Simulation summary

| crystal | system | functional | remark | result |
|---|---|---|---|---|
| Mg at the Σ13 (510)[001] STGB in fcc Cu | preferred segregation site, areal solute density 1/0.98 nm⁻² | r2SCAN | - | shortest Mg-Cu distance from the solute 2.69 Å; Bader charge of the Mg solute 1.60 e; magnesium solute atomic volume from Voronoi analysis 15.6 Å³ |
| Mg segregant at the Ti-terminated Cu(111)/TiN(111) coincidence interface | preferred site, area per solute 0.66 nm², surface cell ratio 4:3, relative rotation 30°, residual TiN strain -2.4% / -2.4% | r2SCAN | an idealized interface, with no sites tried inside the TiN | shortest Mg-Cu distance from the solute 2.54 Å; Bader charge of the Mg solute 1.58 e; Hirshfeld-partitioned magnetic moment of solute Mg 0.00 μB; magnesium solute atomic volume from Voronoi analysis 12.3 Å³ |